Simulation summary

| compound | space group | theory | Fröhlich coupling constant α for electrons | electron-polaron binding energy E_b [meV] | conduction-band polaron mass [m_e] | mean polar LO phonon energy [meV] |
|---|---|---|---|---|---|---|
| triclinic Sr₆Nb₂O₁₁ | P1, No. 1 | DFT-r2SCAN | 3.83 | 250 | 3.6 | 62 |